Calculated properties

| compound | symmetry | system | theory | remark | substitution energy [eV] |
|---|---|---|---|---|---|
| magnesium lead oxide (MgPb$_{3}$O$_{4}$) | P4mm, #99 | Tl dopant on a Pb site (Tl$_{Pb}$) (site 3 of 3), 1 in every 12 substituted | LDA | doubtful: it includes the strain energy of another functional's geometry | 1.47 |
| tin arsenide (Sn$_{4}$As$_{3}$) | R$\bar{3}$m, #166 | In dopant on a Sn site (In$_{Sn}$) (3-fold site), 1 in every 16 substituted | r2SCAN | doubtful: it includes the strain energy of another functional's geometry | -0.15 |
| Al$_{3}$P$_{2}$As | P1, #1 | Se dopant on an As site (Se$_{As}$) (site 1 of 2), 1 in every 4 substituted | RPBE | doubtful: it includes the strain energy of another functional's geometry | 0.41 |
| tungsten selenide (WSe$_{2}$) | - | Bi dopant on a W site (Bi$_{W}$) in a sheet, 1 in every 12 substituted | PBEsol | doubtful: it includes the strain energy of another functional's geometry | 4.62 |
| Co2GaAl2 | P3m1 | Si substituting for Al (6-fold site), 1 in 12 | SevenNet-0 (machine-learned potential) | - | -0.19 |
| ordered Ge$_{0.375}$Si$_{0.625}$ | Pm, #6 | As dopant on a Si site (As$_{Si}$) (site 1 of 5), 1 in every 20 substituted | PBEsol | - | 0.52 |
| ordered Sn$_{0.5}$Si$_{0.5}$C | P3m1, #156 | Ta dopant on a Sn site (Ta$_{Sn}$) (site 2 of 3), 1 in every 9 substituted | RPBE | doubtful: it includes the strain energy of another functional's geometry | -0.55 |
| ordered Ga$_{0.6}$Al$_{0.4}$As | Cm, #8 | Cd dopant on a Ga site (Cd$_{Ga}$) (site 1 of 3), 1 in every 9 substituted | PBEsol | doubtful | 1.05 |
| ScAlN2 | P-3m1 | Ga substituting for Al (site 1 of 2), 1 in 12 | MACE-MPA-0 (machine-learned potential) | - | 2.35 |
| GeSi$_{2}$ | P1, #1 | As dopant on a Ge site (As$_{Ge}$) (next to 1 Ge and 3 Si), 1 in every 8 substituted | PBEsol | doubtful | 0.37 |
| ordered Mg$_{0.25}$Cd$_{0.75}$S | R3m, #160 | Cu dopant on a Mg site (Cu$_{Mg}$), 1 in every 4 substituted | MACE-MPA-0 (machine-learned potential) | - | 2.71 |
| rubidium cadmium arsenide (RbCd$_{4}$As$_{3}$) | R$\bar{3}$m, #166 | Si dopant on an As site (Si$_{As}$) (8-fold site), 1 in every 12 substituted | PBEsol | - | 0.94 |
| zirconium cobalt silicide (Zr$_{4}$Co$_{7}$Si$_{6}$) | Im$\bar{3}$m, #229 | W dopant on a Zr site (W$_{Zr}$), 1 in every 8 substituted | r2SCAN | - | 2.45 |
| zinc-blende GaN | F-43m | In substituting for Ga, 1 in 16 | PBEsol | - | 1.55 |
| CdI2-type HfS$_{2}$ | - | Cl dopant on a S site (Cl$_{S}$), 1 in every 18 substituted | PBE+D3(BJ) | - | -0.13 |
| molybdenum vanadium sulfide (MoVS$_{4}$) | P$\bar{6}$m2, #187 | P dopant on a S site (P$_{S}$) (next to 3 Mo), 1 in every 16 substituted | SevenNet-l3i5 (machine-learned potential) | doubtful: it includes the strain energy of another functional's geometry | 0.91 |
| ordered Mg$_{0.25}$Zn$_{0.75}$S$_{0.75}$Te$_{0.25}$ | P3m1, #156 | Sb dopant on a Te site (Sb$_{Te}$), 1 in every 4 substituted | LDA | doubtful: it includes the strain energy of another functional's geometry | 1.04 |
| VMo3N4 | P-3m1 | Ti substituting for V, 1 in 4 | PBEsol | - | -1.03 |
| omeiite (OsAs$_{2}$) | - | Sb dopant on an As site (Sb$_{As}$), 1 in every 16 substituted | rev-vdW-DF2 | doubtful: it includes the strain energy of another functional's geometry | 0.58 |
| cubic ZnS | - | O dopant on a S site (O$_{S}$), 1 in every 16 substituted | SevenNet-0 (machine-learned potential) | - | -0.51 |
| aktashite (Hg$_{3}$Cu$_{6}$As$_{4}$S$_{12}$) | - | P dopant on a S site (P$_{S}$) (site 4 of 4), 1 in every 12 substituted | BLYP | doubtful: it includes the strain energy of another functional's geometry | 0.78 |
| ordered CdTe$_{0.5}$Se$_{0.5}$ | P$\bar{4}$m2, #115 | In dopant on a Cd site (In$_{Cd}$), 1 in every 16 substituted | PBE+D4 | doubtful: it includes the strain energy of another functional's geometry | 0.64 |
| CdSbS$_{2}$Br | C2/m, #12 | Al dopant on a Cd site (Al$_{Cd}$) (next to 4 Br and 2 S), 1 in every 6 substituted | r2SCAN | - | 0.12 |
| zinc-blende GaP | F$\bar{4}$3m, #216 | As dopant on a P site (As$_{P}$), 1 in every 16 substituted | PET-OMat-S (machine-learned potential) | - | 0.23 |
| gallium aluminum oxide (GaAlO$_{3}$) | P$\bar{1}$, #2 | Pb dopant on an Al site (Pb$_{Al}$), 1 in every 6 substituted | r2SCAN | doubtful: it includes the strain energy of another functional's geometry | 7.30 |
| Al$_{7}$P$_{3}$As$_{4}$ | C2, #5 | Ge dopant on an Al site (Ge$_{Al}$) (site 2 of 4), 1 in every 14 substituted | PET-OMat-S (machine-learned potential) | - | 1.46 |
| ordered Sc$_{0.25}$Ga$_{0.5}$Al$_{0.25}$N | P$\bar{4}$2m, #111 | Si dopant on an Al site (Si$_{Al}$), 1 in every 4 substituted | PET-OMat-S (machine-learned potential) | - | 0.42 |
| SnSSe | P3m1 | Cl substituting for S (site 2 of 2), 1 in 8 | PBE+D3(BJ) | - | -0.35 |
| hexagonal GeSb$_{4}$Te$_{7}$ | P$\bar{3}$m1, #164 | Bi dopant on a Sb site (Bi$_{Sb}$) (site 1 of 2), 1 in every 16 substituted | LDA | doubtful: it includes the strain energy of another functional's geometry | -0.18 |
| InGa2N3 | P3m1 | Si substituting for Ga (site 1 of 4), 1 in 12 | PBEsol | - | -0.40 |
| ordered Si$_{0.5}$Ge$_{0.5}$ | Imm2, #44 | In dopant on a Si site (In$_{Si}$) (site 1 of 3), 1 in every 15 substituted | PBE | doubtful: it includes the strain energy of another functional's geometry | 1.01 |
| rock-salt LiBr | Fm-3m | Cl substituting for Br, 1 in 16 | PBE | doubtful: it includes the strain energy of another functional's geometry | -0.40 |